Simulation summary

- In-Bi compound InBi (space group P4/nmm, no. 129), (001) slab, film thickness 9.8 Å: DFT (PBEsol) (remark: doubtful) density of states N(E) averaged over approximately E_F ± 0.2 eV 0.324 states/eV per atom
- tantalum tungsten nitride TaW2N3 (space group P-62c, no. 190), (10-10) slab, film thickness 8.7 Å: DFT (PBEsol) density of states N(E) averaged over approximately E_F ± 0.2 eV 0.519 states/eV per atom
- Mo (space group Im-3m, no. 229), (110) slab, film thickness 11.1 Å: DFT (r2SCAN) density of states N(E) averaged over approximately E_F ± 0.2 eV 0.720 states/eV per atom
- MoRu (space group P-6m2), (11-20) surface, 8.2 Å film: r²SCAN+SOC density of states N(E) averaged over approximately E_F ± 0.2 eV 0.895 states/eV per atom
- TiHfCN (space group R3m), (11-20) surface, 6.3 Å film: DFT (PBEsol) (remark: doubtful) density of states N(E) averaged over approximately E_F ± 0.2 eV 0.421 states/eV per atom
- 1T-VTe2 (space group P-3m1, no. 164), 2D slab, thickness of 2 layers: DFT (LDA) density of states N(E) averaged over approximately E_F ± 0.2 eV 0.838 states/eV per atom, largest local magnetic moment (spin contribution) 0.016 μB
- rock-salt SnSb, (001) slab, film thickness 12.2 Å: DFT (PBEsol) density of states N(E) averaged over approximately E_F ± 0.2 eV 0.517 states/eV per atom
- ThCr2Si2-type BaRu2As2 (space group I4/mmm): DFT (PBE) density of states N(E) averaged over approximately E_F ± 0.2 eV 0.372 states/eV per atom